Simulation summary

## tetragonal RbNaS (P4/nmm, tetragonal)
TDDFT on the F centre (PBE0, in an embedded cluster) results
band-averaged optical absorption energy of the F centre calculated with TD-DFT: 2.58 eV
TD-DFT energy of the lowest component of the F-centre absorption band: 2.437 eV
splitting of the F-center band components at the TD-DFT level: 0.22 eV